Computed values

[HSE06] InTi₃B (Pm-3m, cubic): Poisson's ratio (Voigt–Reuss–Hill average) = 0.192, longitudinal sound speed in the polycrystalline material = 7.133 km/s, transverse sound velocity vt of the polycrystalline aggregate = 4.404 km/s, Debye temperature derived from elastic moduli = 575.3 K
[HSE06] CdCu₄Sc (F-43m, cubic): Poisson's ratio (Voigt–Reuss–Hill average) = 0.292, longitudinal sound speed in the polycrystalline material = 4.764 km/s, transverse sound velocity vt of the polycrystalline aggregate = 2.582 km/s, Debye temperature derived from elastic moduli = 350.0 K
[PBEsol] Sn₆SiO₈ (F-43m, cubic): Poisson's ratio (Voigt–Reuss–Hill average) = 0.285, longitudinal sound speed in the polycrystalline material = 3.657 km/s, transverse sound velocity vt of the polycrystalline aggregate = 2.005 km/s, Debye temperature derived from elastic moduli = 253.2 K
[PBEsol] PdMnSr₄O₆ (C2/m, monoclinic): Poisson's ratio (Voigt–Reuss–Hill average) = 0.258, longitudinal sound speed in the polycrystalline material = 5.717 km/s, transverse sound velocity vt of the polycrystalline aggregate = 3.266 km/s, Debye temperature derived from elastic moduli = 443.1 K
[PBEsol] MgSnF6 (Fm-3m): Poisson's ratio (Voigt–Reuss–Hill average) = 0.289, longitudinal sound speed in the polycrystalline material = 6.052 km/s, transverse sound velocity vt of the polycrystalline aggregate = 3.295 km/s, Debye temperature derived from elastic moduli = 439.2 K
[PBEsol] LiSbF₆ (Fm-3m, cubic): Poisson's ratio (Voigt–Reuss–Hill average) = 0.284, longitudinal sound speed in the polycrystalline material = 3.895 km/s, transverse sound velocity vt of the polycrystalline aggregate = 2.139 km/s, Debye temperature derived from elastic moduli = 286.2 K
[PBEsol] Cu₄PdZr (F-43m, cubic): Poisson's ratio (Voigt–Reuss–Hill average) = 0.318, longitudinal sound speed in the polycrystalline material = 5.356 km/s, transverse sound velocity vt of the polycrystalline aggregate = 2.769 km/s, Debye temperature derived from elastic moduli = 390.1 K
[PBEsol] Mo2NbRu2Cu (P4mm): Poisson's ratio (Voigt–Reuss–Hill average) = 0.333, longitudinal sound speed in the polycrystalline material = 5.925 km/s, transverse sound velocity vt of the polycrystalline aggregate = 2.965 km/s, Debye temperature derived from elastic moduli = 406.8 K